Calculated properties

[scalar-relativistic r2SCAN] single gas-phase pair of neutral Ir and Pt atoms, lowest electronic state found, relative to the separated-atom limit (remark: not checked against measurements): interaction energy ΔE_int at 1 Å = 317.3 eV
[RPBE//rev-vdW-DF2] *CH3O → *HCHO + *H on theta-CuAl2(001) (Al-terminated) (remark: not checked against measurements): ΔEr (each adsorbed species calculated separately) = 0.23 eV
[ωB97M-V//ωB97X-D3(BJ)] unimolecular decomposition GeBr3⁻ → Br⁻ + GeBr2 in vacuum (remark: not checked against measurements): dissociation energy D_0 = 2.01 eV
[r2SCAN] amorphous In-Ga-Zn oxide (In:Ga:Zn = 3:2:1), Ga atom (bonded to 4 O at 1.83 to 1.96 Å), defect-free, quenched sample 1 (remark: such values missed their lab check; a learned potential made the glass): ⁷¹Ga quadrupole coupling constant (C_Q) = -24.4 MHz, EFG tensor asymmetry = 0.53
[rev-vdW-DF2//r2SCAN+rVV10] bare W(110), reaction SiH3(NSi2H6) → SiH3* + NSi2H6*, 1.13 nm² cell (remark: not checked against measurements; other bonds change too): energy change of reaction from isolated reactants to adsorbed products = -5.55 eV
[HSE06 ΔSCF] SiO2/4H-SiC stack with (0001) and (000-1) interfaces (model 2), C atom (bonded to 1 O at 1.46 Å and 3 Si at 1.90 to 1.92 Å; 0.7 Å into the 4H-SiC from the interface at the C face (000-1) of 4H-SiC) in a stack (remark: atoms' shifts narrowly missed their lab check; one small model of the interface): C 1s core-level shift with respect to the mean binding energy in the 4H-SiC interior = 1.97 eV
[HSE06 on r2SCAN geometries] a-InZnO (In:Zn = 1:1), O atom (bonded to 3 In and 1 Zn; 3.16 Å from the defect) at interstitial H (charge -1; as H on metal; nearest metals In at 2.0 Å, In at 2.0 Å, Zn at 2.8 Å, In at 2.9 Å and In at 3.8 Å) (remark: such values missed their lab check; a learned potential made the glass; usually not the lowest form at this charge; the sign means little, as η is near 1): ¹⁷O C_Q = -2.42 MHz
[rev-vdW-DF2//r2SCAN+rVV10] amorphous HfO2 with 6.7 OH per nm², reaction Hf(NEtMe)4 → HfC12H32N4(H)* (in which the surface's O-H bond parts, with what it took from the surface in brackets; Hf(NEtMe)4 = tetrakis(ethylmethylamido)hafnium) at a full inhibitor layer of trimethoxy(propyl)silane (bound by Si(nPr)(OMe)3 + H* → SiC5H13O2* + CH4O; 2.5 per nm²), less one molecule per cell,, 1.19 nm² cell (remark: not checked against measurements; crowded by its periodic images; one patch of a glass that a learned potential made): reaction barrier from the adsorbed state = 0.58 eV
[r2SCAN-D4//ωB97X-D3(BJ)] reaction IrO2(OH)(g) + e⁻ → IrO2⁻(g) + OH(g) (remark: not checked against measurements): reaction threshold energy from thermochemistry at 0 K = 0.36 eV
[PBE0-D3(BJ)//ωB97X-D3(BJ)] the gas-phase dissociative ionization e⁻ + Si(OH)(OtBu)2 → Si(OtBu)2 + OH⁺ + 2 e⁻ (remark: not checked against measurements): reaction threshold energy from thermochemistry at 0 K = 16.43 eV
[r2SCAN+rVV10] GaN(0001), with three Cl for every four top Ga atoms, etch step *GaCl2 + *N + HF(g) + H2O(g) → *GaCl2-F + *N-H + H2O(g) (HF splitting its H-F bond over GaCl2 and N, with H2O as the proton's relay), 1.05 nm² cell (remark: not checked against measurements; a higher saddle may lie on the way; other bonds change too; the polar slab has an unscreened field; the saddle covers only a later part of the step): energy barrier from the adsorbed state = 2.37 eV, transition-state energy relative to the separated reactants = 0.65 eV
[r2SCAN+rVV10] Pca2₁ Hf0.5Zr0.5O2 with 9.38% Ge on the cation sites, zero stress, single Zr15Hf14Ge3O64 SQS, homogeneous polarization switching via the tetragonal phase: transition-state cell volume normalised by the number of cation sites = 33.53 Å3, calculated energy band gap (at the transition state) = 4.59 eV
[r2SCAN on r2SCAN+rVV10 geometries] bare NiAl(110), C atom (bonded to 3 H and Al) of intact adsorbed AlMeCl2, coverage 1.08 per nm²: initial-state Bader charge of C (no core hole) = -0.72 e, Bader atomic charge q(C) in the core-hole final state, hole charge counted = -1.37 e, Bader electrons gained by the adsorbate upon core-hole creation (overestimates the charge transfer) = 0.43
[rev-vdW-DF2] an adlayer of Cp on Si-terminated tetragonal WSi2(112), 1.66 nm² cell: work function Φ at 2.4 nm⁻² = 4.42 eV, Bader net charge per adsorbed species (mean) at 2.4/nm² = -1.12 e, work function Φ at 3.0 nm⁻² = 4.44 eV, Bader net charge per adsorbed species (mean) at 3.0/nm² = -0.81 e, work function Φ at 3.6 nm⁻² = 4.46 eV, Bader net charge per adsorbed species (mean) at 3.6/nm² = -0.61 e
[PBE0-D3(BJ)//ωB97X-D3(BJ)] I-atom loss on electron ionization of gaseous CHFI2 (products: CHFI⁺ + I + 2 e⁻): reaction threshold energy from thermochemistry at 0 K = 10.21 eV
[RPBE//rev-vdW-DF2] MoCl5(a) + Si(a) → MoCl4(a) + SiCl(a) on Mo3Si(110) (Si-terminated) (remark: a lower path, on which other bonds change too, may exist): activation barrier from reactants adsorbed at infinite separation = 0.66 eV
[PBE0-D3(BJ)] gas-phase reaction Hf(NMe2)2 → Hf(NMe2) + NMe2 (remark: not checked against measurements): DH_298 (bond dissociation enthalpy) = 377.6 kJ/mol, ΔrS(298 K, 1 bar) = 185 J/(mol K)
[ωB97M-V/C-PCM//B3LYP-D4] aq. HO2⁻ oxidation of SiH(SiH3)F-SiH3 (Si-Si bond, Si cluster model), explicit solvation by 3 extra H2O, etchant conc. 1 M, nonconcerted oxidation, alternate mechanism to the lowest found (remark: this method missed its lab check; rough, as a constrained structure stands in for a saddle): overall free-energy barrier ΔG‡ (25 °C, largest climb from the reactants or any earlier minimum) = 60.3 kJ/mol
[PBEsol] Si substituting for Al at the Σ5 (210)[001] symmetric tilt grain boundary in CsCl-type RuAl, 0.84 solute atoms per nm² (remark: not checked against measurements): segregation energy from the same sort of site in bulk RuAl (negative if bound) at the most stable site = -0.33 eV
[RPBE] rhodium cluster (n = 4) on a bare ZrN(100) substrate, putative global minimum, unreacted with the surface (remark: the same calculation in r2SCAN+rVV10 missed its lab check; the program warned about an electronic state): Eb = [n E_adatom/slab − E_cluster/slab − (n − 1) E_slab]/n = 0.35 eV, detachment energy of one atom to an isolated adatom = 0.58 eV, energy per atom above the bulk-metal reference = 0.70 eV, average energy per atom needed to remove all atoms of the cluster from the surface to vacuum as free atoms = 4.28 eV, energy required to break up into separate 2- and 2-atom clusters on the surface = 0.51 eV
[HSE06 on r2SCAN geometries] amorphous InGaZnO_x (In/Ga/Zn molar ratio 2/1/2), O atom (bonded to 2 In and 2 Zn; 3.67 Å from the defect) (the higher in coupling of 2 such) at interstitial H (charge -1; as H on metal; nearest metals Zn at 1.6 Å, In at 2.0 Å, Zn at 2.8 Å, Zn at 3.5 Å and Zn at 3.6 Å) (remark: such values missed their lab check; a learned potential made the glass; usually not the lowest form at this charge): ¹⁷O C_Q = 3.67 MHz
[r2SCAN+rVV10] H-free amorphous silicon oxycarbide with 9 at.% C (Si42C10O64 model), one Xe atom, solute at rest in its lowest-energy site in one amorphous cell, centred 3.45 Å from the nearest atom of the solute-free host, minimum solute–host separation r(Xe–O) = 3.46 Å (remark: the glass is a bond-switching model): q_Bader(Xe) = 0.04 e, maximum displacement magnitude among the glass matrix atoms = 0.12 angstrom, energy cost of deforming the glass = 0.00 eV
[PW6B95-D3(BJ)//ωB97X-D3(BJ)] gas-phase encounter complex of Si(CH3)3(OCH3) and Si(O)(OSiH3)3 leading to Si(CH3)3(OCH2) and Si(OH)(OSiH3)3, doublet; second reactant: a molecular model of a non-bridging oxygen, which is an Si-O radical; surface modeled: silica (remark: not checked against measurements): relative enthalpy ΔH at 298 K (isolated reactants taken as zero) = -45.4 kJ/mol
[PBE0-D3(BJ)/SMD//B3LYP-D4 with 12 explicit outer waters] substitution step from [RuO(OH)4] + HF to [RuO2F(OH)(H2O)] + H2O in water (remark: not checked against measurements, and ωB97M-V/SMD's mean absolute error on binding constants is 1.8 log units; a structure keeps a stray imaginary mode): log_10 K (25 °C) = 1.6
[ωB97M-V//ωB97X-D3(BJ)] gaseous Ge(OEt)4, name: tetraethoxygermane (remark: not checked against measurements; the ion is at best metastable): electron affinity (adiabatic) = -0.02 eV, anion VDE = 2.07 eV
[harmonic transition-state theory on RPBE//rev-vdW-DF2] TaF5* + NH2* formation from Ta(NH2)F5* on the (10-11) plane of ε-TaN with a terminating N layer (remark: the barrier may be far too high, as the path may not begin at the reactant's lowest pose): log10 kb (s⁻¹ per site, unit coverages) at 300 °C = -5.0
[ωB97M-V//ωB97X-D3(BJ)] loss of F⁻ from SnF3 on gas-phase electron attachment to leave neutral SnF2 (remark: not checked against measurements): reaction threshold energy from thermochemistry at 0 K = -0.77 eV
[r2SCAN with HSE06 band edges] 3C-SiC [F-43m, cubic], Al_{C} defect, dopant-favourable growth limit, (Δμ_Al, Δμ_C) = (0, -0.59) eV with respect to the elements (remark: not checked against measurements): defect formation energy at the valence band maximum (q = +2) = 4.75 eV, defect formation energy at the valence band maximum (q = +1) = 5.78 eV, defect formation energy at the valence band maximum (q = 0) = 7.26 eV, defect formation energy at the valence band maximum (q = -1) = 9.22 eV, formation energy with the Fermi level at midgap = 6.89 eV
[PBEsol] (Ga, Y)-codoped w-AlN with Ga on 4.17% and Y on 4.17% of cation sites, cell and ions relaxed to zero stress, single Al44Ga2Y2N48 SQS cell: static relative permittivity εr normal to c at constant strain = 8.70, clamped static relative permittivity along the c axis = 10.33
[r2SCAN-D4//ωB97X-D3(BJ)] the gas-phase dissociative electron attachment e⁻ + RhCl(NH2) → RhCl⁻ + NH2 (remark: not checked against measurements; a ground state's spin is unsure): reaction threshold energy from thermochemistry at 0 K = 0.95 eV
[DD-PBE0 on HSE06 geometries] HfZrO4 [Pc], vacancy of O next to a vacancy of Zr, polar orthorhombic phase, Hf and Zr in alternate (001) planes, charge -3, spin 1/2, on the O site with 1 Hf and 2 Zr at a mean 2.11 Å, about C1 symmetry, nucleus: Zr with 6 O at 2.00 to 2.28 Å, with the most spin (remark: the isotropic part is numerically unsure by about 3 MHz; the isotropic part lacks core polarization): isotropic component of the ⁹¹Zr hyperfine tensor = -75.3 MHz
[DD-RSH-CAM] 2H-WS2 [P63/mmc], Ba on W's site (remark: not converged with the cell's size; unreliable, as a larger cell changes the relaxation energy greatly): mean phonon energy of the q → q + 1 hole-capture transition with q = -2 = 17 meV